{"compound": "bilayer of H-MoSeTe (Te-Mo-Se from the bottom) on H-MoSeTe (Se-Mo-Te from the bottom) sliding from AbA BcB to AbA CaC stacking", "system": "stacking sequence read from the bottom up, capital letters denote anions", "method": "DFT (LDA)", "remark": "the same calculation in r2SCAN+rVV10 missed its lab check", "domain wall (DW) width (shear type, Frenkel-Kontorova estimate) [nm]": 3.58}
{"compound": "amorphous ternary oxide containing indium and zinc in a mole ratio of 1 to 2", "system": "O atom (bonded to 2 In and 2 Zn at 1.94 to 2.34 Å), non-defective cell, melt-quench realization 6", "method": "LAK on r²SCAN geometries", "remark": "such values missed their lab check; a learned potential made the glass", "¹⁷O quadrupole coupling constant (C_Q) [MHz]": -1.98}
{"compound": "an antiparallel bilayer of MgCl2 on HfS2 with its upper layer shifted 7/12 of the cell's long diagonal from AbC CbA stacking", "system": "sites lettered from the bottom, anions in capitals, strained to a common lattice, AbC AcB is at 1/3", "method": "r²SCAN+rVV10", "remark": "not checked against measurements", "E − E(AbC AcB) [meV per unit cell]": 11.11, "van der Waals gap (distance between facing atomic planes) [Å]": 3.195, "out-of-plane potential difference (top minus bottom, in vacuum) [mV]": 73.5}
{"compound": "zinc blende AlP", "space_group": "F-43m, #216", "system": "Pd substituting for Al", "method": "DD-RSH-CAM", "maximum stable charge state [e]": 1, "lowest stable net charge [e]": -2}
{"compound": "CN4Si2", "space_group": "Aea2, #41", "system": "Y substituting for Si", "method": "r²SCAN with HSE06 band edges + a polaron self-interaction correction", "remark": "this method missed its lab check on levels", "zero-phonon line (ZPL) for electron capture at q = 0 [eV]": 4.34, "reorganization energy for electron capture by the q = 0 defect [eV]": 0.66, "average vibrational quantum for electron capture by a centre of charge 0 [meV]": 83, "Huang–Rhys factor (lower bound) for electron capture in the 0 charge state": 8.0, "classical energy barrier to non-radiative electron capture by the defect in charge state 0 [eV]": 5.11, "emission linewidth at 300 K for electron capture by the 0 charge state [eV]": 0.57}
{"compound": "hydrogen-terminated 4H-SiC(000-1) with one C-H bond per top-layer C atom", "system": "etch step (*Si)2CH2 + H(g) → (*Si)CH3 + *Si• (H• breaking the C-Si back bond, from the C side; once the site has reacted with 1 H2), supercell cross-section 0.98 nm²", "method": "HSE06-D3(BJ)//r²SCAN+rVV10", "remark": "not checked against measurements; on the hexagonally stacked one of this polytype's two terraces", "pre-reaction adsorption energy (negative = favorable) [eV]": -0.03, "ΔE_rxn from isolated reactants to product [eV]": -1.50}
{"compound": "layered hexagonal (held flat) GaN with Li on 8.33% of the cation sites and Ti on 16.7% of the cation sites", "system": "stress-free, one quasi-random Ga36Ti8Li4N48 cell", "method": "HSE06 on r²SCAN+rVV10 geometries", "remark": "not checked against measurements", "valence band edge relative to the wurtzite VBM, with levels aligned at the anions [eV]": -0.02, "CBM offset from the wurtzite phase with alignment at the anions [eV]": -0.03}
{"compound": "clean GaAs(110) surface with an adsorbed Mn_4 cluster", "system": "lowest-energy structure found, unreacted with the surface", "method": "HSE06+D3(BJ)//r²SCAN+rVV10", "remark": "the same calculation in r2SCAN+rVV10 missed its lab check; may include a change of the surface itself; an atom lies within the surface; rests on an intact structure that is metastable against reacting with the surface; its magnetic state differs between methods", "energy released per atom when isolated adatoms aggregate into the cluster (positive if exothermic) [eV]": 0.11, "Eb/n relative to isolated gas-phase atoms (positive = bound) [eV]": 2.20, "dissociation energy into adsorbed 2-atom and 2-atom clusters [eV]": 0.54}
{"compound": "Ge(111) covered by 1 ML F (one per top Ge atom)", "system": "etch step (*Ge)2GeF2 + Cl2(g) → (*Ge)GeClF2 + *GeCl (Cl2 breaking the Ge-Ge back bond; once the site has reacted with 1 F2), 1.25 nm^2 surface supercell", "method": "HSE06-D3(BJ)//r²SCAN+rVV10", "remark": "r2SCAN+rVV10 missed its lab check on barriers; a lower path may exist; an adsorbed atom starts beneath the surface", "energy barrier from the adsorbed state [eV]": 0.98, "apparent activation barrier relative to the separated reactants [eV]": 0.76, "overall barrier (largest rise from any state to a later one) [eV]": 0.98}
{"compound": "SiO2 on Si0.5Ge0.5(001) strained to Si", "system": "Si dangling bond (backed by two Si and one Ge, a model of the Pb1 centre) near the interface, 1.0 Å into the Si0.5Ge0.5 from interface 1, total charge 0, reaction: Si• + H2O → Si-OH + H", "method": "r²SCAN+rVV10", "remark": "one path at one site in one model; the released atom ends up bonded, not free; an end point may not be fully relaxed; not checked against measurements", "initial-state energy relative to the isolated neutral dangling bond and gas-phase H2O [eV]": -0.52, "apparent activation energy relative to the separated neutral dangling bond and gas-phase H2O [eV]": 1.22}
{"compound": "MoSi2", "space_group": "I4/mmm, #139", "system": "K diffusion by exchange with a vacancy, substituting for Si, as a complex with a vacant Si site", "method": "PBEsol on r²SCAN geometries", "remark": "not checked against measurements; may not be converged with the cell's size", "solute–vacancy binding energy (positive = attractive) [eV]": 1.17}
{"compound": "the product complex of the gas-phase ligand exchange WH2(O)F2 + AlH3 → WH3(O)F + AlH2F", "system": "singlet", "method": "ωB97X-V", "Σq_Hirshfeld (atoms of reactant 1) [e]": -0.28}
{"compound": "TiO2 in the amorphous state", "system": "reaction Ti-O + H2S → Ti-SH + H-O of one molecule with one Ti-O bond, for one representative 1.96 Å Ti–O bond, attacked Ti coordinated by 6 O, leaving O by 3 Ti, at 99° and 102° to the breaking bond", "method": "PBE0-D3(BJ) on r²SCAN+rVV10 geometries", "remark": "barely checked against measurements; a learned potential made the glass; other bonds change too; probably about 0.2 eV too low, to judge by coupled cluster on molecules; the search is unsure in glasses with a metal; the attacked bond doesn't fully break", "energy of the activated complex relative to the free gas and the bare glass [eV]": 3.12, "transition-state energy above the molecule's lowest state beside the bond [eV]": 0.83}
{"compound": "Fe substituting for Ga near the interface of Al2O3 on GaN(0001)", "system": "3.4 Å into the GaN from its (0001) gallium-face interface with Al2O3 (interface 1)", "method": "TASK", "remark": "one site in one model; shallow levels aren't counted", "thermodynamically stable charge state for EF at the GaN valence band maximum [e]": 0.00, "lowest-energy charge state with the Fermi level at the GaN CBM [e]": -1}
{"compound": "β-Si3N4(0001) with 6.0 NH2 and 6.0 NH per nm²", "system": "reaction N-H* + ScCp3 → N-Sc(C5H5)2* + CpH (first ligand exchange), 1.50 nm² cell", "method": "transition-state theory on HSE06-D3(BJ)//r²SCAN+rVV10 with a ωB97M-V cluster correction", "remark": "r2SCAN+rVV10 missed its lab check on barriers", "log10 of the rate constant (s⁻¹) for reaction from the adsorbed state at 100 °C": -9.2, "log10 of the rate constant (s⁻¹) for reaction from the adsorbed state at 200 °C": -4.5, "log10 of the rate constant (s⁻¹) for reaction from the adsorbed state at 300 °C": -1.5, "log10 of the rate constant (s⁻¹) for reaction from the adsorbed state at 400 °C": 0.6}
{"compound": "initially bare monoclinic HfO2(-111), after adsorbing 5.3 HBr per nm²", "system": "1.31 nm² cell", "method": "r²SCAN+rVV10", "remark": "a rebuilt layer, which a real surface needn't reach", "vacuum potential energy step change from the unmodified surface, relative to the deep-slab potential [eV]": 0.92}
{"compound": "zinc-blende CdTe", "space_group": "F-43m", "system": "interstitial Te, charge 0, atom: Te with 1 Te at 2.75 Å and 2 Cd at 2.77 to 2.87 Å, part of the defect", "method": "PBEsol ΔSCF on r²SCAN geometries", "remark": "such values missed their lab check, which had only other elements", "Te 3d core-level binding energy shift from the defect-free crystal [eV]": -0.26}
{"compound": "near-interface O vacancy in polar-face SiO2/4H-SiC interface model 3", "system": "2.7 Å from interface 1 on the amorphous SiO2 side, Si-face (0001) 4H-SiC/SiO2 interface, bonded to 2 Si atoms", "method": "hybrid DFT (HSE06)", "remark": "one site in one model", "net spin moment of the cell at charge 0 [μ_B]": 0.00, "R_min(Si-Si) across the vacancy (charge 0) [Å]": 2.37}
{"compound": "elementary step MoO2I2* → MoOI2* + O* on B-covered Mo(321) with 16.2 preadsorbed B atoms per nm²", "system": "cell cross-section 1.11 nm^2", "method": "optB88-vdW//rev-vdW-DF2", "remark": "the same calculation in rev-vdW-DF2 missed its lab check on clean surfaces' barriers; it may split as it lands; the saddle has no imaginary mode on a rigid slab; the surface itself rearranges; the search may have missed a lower arrangement of the layer", "Ea from the adsorbed reactant [eV]": 0.81}
{"compound": "reaction SiH3CH3* → SiH2CH3* + H* on Si-terminated PtSi(011) (axes b < a < c) precovered with 3.8 CH2CHCH2 per nm²", "system": "cell cross-section 1.58 nm^2", "method": "RPBE//rev-vdW-DF2", "remark": "the reactant is unbound in this method, so this means little", "Ea from the adsorbed reactant [eV]": 1.39}
{"compound": "non-crystalline In–Ga–Zn oxide with [In]:[Ga]:[Zn] = 1:4:1", "system": "Ga atom (bonded to 4 O at 1.81 to 1.91 Å), non-defective cell, melt-quench realization 4", "method": "r²SCAN with semicore states", "remark": "such values missed their lab check; a learned potential made the glass", "⁷¹Ga QCC (C_Q) [MHz]": -26.8}
{"compound": "one Si atom on suspended monolayer hexagonal BN with a tetravacancy of one N and its three bonded neighbours", "method": "r²SCAN+rVV10", "remark": "r2SCAN+rVV10 missed the one such barrier measured; the atom falls into the opening, which then holds it; leaving the opening costs more", "activation barrier for migration from the landing site through the 2D layer [eV]": 0.00}
{"compound": "α-cristobalite SiO2(101) slab bearing 4.9 single silanols (≡Si-OH) per square nanometer of surface", "system": "band of the Si-O stretch of OH bonded to Si (mixed with the symmetric N-C stretch of CH3 bonded to N; the higher in wavenumber of 2 such; 2 modes per cell) at the reacting site after the step O-H* + Mo(NMe2)4 → O-Mo(NMe2)3* + HNMe2, supercell cross-section 1.6 nm²", "method": "rev-vdW-DF2", "remark": "not checked against measurements; the product may have lower forms", "per-cell infrared absorption intensity for light polarized normal to the surface [km/mol]": 120}
{"compound": "non-crystalline In–Ga–Zn oxide with [In]:[Ga]:[Zn] = 3:1:2", "system": "O atom (neighbours Zn at 2.02 Å (which has 4 O), Zn at 2.02 Å (4 O), In at 2.08 Å (5 O), In at 2.10 Å (5 O); 2.67 Å from the defect) at an O vacancy (charge +2; the missing O was bonded to 4 In; nearest metals In at 2.0 Å, In at 2.3 Å, In at 2.4 Å, In at 2.4 Å and Ga at 3.3 Å), smeared by 1 eV, energy axis anchored to the peak position measured for ZnO", "method": "LAK with a full core hole on r²SCAN geometries", "remark": "such values missed their lab check; a learned potential made the glass; includes a lasting rearrangement of the glass", "O K-edge absorption onset at a cross section of 0.25 Mb [eV]": 530.58, "O K-edge XAS centroid (528–548 eV) [eV]": 538.36, "X-ray absorption peak energy Ep (O K edge, 1st of 5 peaks) [eV]": 530.9, "hν at the 2nd of 5 O K-edge absorption maxima [eV]": 533.8, "O K-edge absorption peak energy (3rd of 5 peaks) [eV]": 536.1, "O K-edge XANES peak energy (peak 4 of 5) [eV]": 537.8}
{"compound": "non-crystalline In–Ga–Zn oxide with [In]:[Ga]:[Zn] = 5:1:3", "system": "O atom (bonded to 1 Ga and 3 Zn; 3.14 Å from the defect) at an O vacancy (charge +2; the missing O was bonded to 1 In, 1 Ga and 1 Zn; nearest metals Ga at 1.8 Å, Zn at 2.1 Å, In at 2.4 Å, Zn at 3.3 Å and In at 3.4 Å)", "method": "DFT (r2SCAN)", "remark": "such values missed their lab check; a learned potential made the glass", "¹⁷O quadrupole coupling constant (C_Q) [MHz]": -3.53, "quadrupolar asymmetry": 0.58}
{"compound": "Si-O bond-breaking step in wet etching of low-k OSG (modeled by the Si(OSiH3)2(CH3)-OSiH3 cluster) by H3PO4 plus H3O⁺ in water", "system": "microsolvated by 3 additional H2O, c(preassociated etchant) = 1 mol/L, direct path without an adduct", "method": "PBE0-D3(BJ)/SMD//B3LYP-D4", "remark": "this method missed its lab check", "Gibbs free energy barrier at 25 °C (largest rise from the reactants or any preceding minimum) [kJ/mol]": 80.0, "decadic logarithm of the Eyring–Polanyi rate per bond in s⁻¹ at 25 °C with the pre-formed etchant complex at 1 mol dm⁻³": -1.2}
{"compound": "monoclinic ZrO2", "space_group": "P21/c", "system": "Mo on Zr's site, charge 0, spin 1, about C1 symmetry, nucleus: Mo with 7 O at 2.02 to 2.21 Å, part of the defect and with the most spin", "method": "r²SCAN on HSE06 geometries", "remark": "transition-metal guests' couplings missed their lab check; the orbital term is left out, and may be large", "A_iso(⁹⁵Mo) [MHz]": 81.6, "molybdenum-95 axial hyperfine coupling b (A∥ = a + 2b) [MHz]": -8.53}
{"compound": "amorphous GeSe", "system": "reaction Ge-Ge + H2S → Ge-SH + H-Ge of one molecule with one Ge-Ge bond, at one 2.6 Å bond picked for a low transition state, with the attacked Ge bonded to 2 Se and 1 Ge, and the leaving Ge to 2 Se and 2 Ge at angles of 103°, 110° and 127° to the bond", "method": "PBE0-D3(BJ) on r²SCAN+rVV10 geometries", "remark": "a learned potential made the glass", "computed band gap at Γ of the host cell before the molecule is added [eV]": 1.92, "computed Eg(Γ) of the cell in the reactant complex [eV]": 1.73, "computed HOMO–LUMO gap of the transition-state cell at Γ [eV]": 1.87, "computed product-state energy gap of the cell at the Gamma point [eV]": 1.87}
{"compound": "hexagonal GeO2", "system": "pair made of Si substituting for Ge and Hf substituting for Ge, charge 0, atom: Si with 4 O at 1.61 to 1.64 Å, part of the defect", "method": "PBEsol ΔSCF on r²SCAN geometries", "remark": "such values missed their lab check; the frozen core may make Si's shifts 10 to 20% too large", "Si 2p core-level binding energy shift relative to substitutional Si on the Ge site in charge state 0 [eV]": -0.24}
{"compound": "bare Pd(111) following oxygen adsorption, 1.3 × 10¹⁴ cm⁻² O added", "system": "reaction H2O(g) → O(surface) + H2(g), 0.79 nm^2 surface supercell", "method": "r²SCAN+rVV10", "remark": "this method missed its lab check; its electronic state is in doubt; r2SCAN+rVV10's magnetism here may be an artefact", "average reaction energy from zero to this coverage [eV]": 1.13}
{"compound": "dimer-reconstructed Si0.5Ge0.5(100) bearing OH on Si and H on Ge in all dimers, in an alternating left-right pattern along the row", "system": "surface O atom (bonded to Si; accepting an H bond from N; 0.1 Å above the adsorbate-free surface's top heavy atom) beside reacted Sn(NMe2)4 (turned into C8H26N4Sn (with H2 from the slab, on Ge)), areal coverage of 0.82 per square nanometer", "method": "r²SCAN ΔSCF on r²SCAN+rVV10 geometries", "remark": "its lab check passed, but had no case like this; one random arrangement of the alloy; other products may be lower", "O 1s core-level binding energy (CLBE, from the surface's pre-adsorption vacuum level, aligned to one measured peak) [eV]": 533.16}
{"compound": "Re", "space_group": "P63/mmc", "system": "free-standing 0.48 nm diameter [10-10] nanowire, 6 atoms per repeat", "method": "PBEsol on rescaled r²SCAN geometries", "remark": "functionals differ widely on its moments", "density of states at the Fermi level [states/(eV atom)]": 1.18}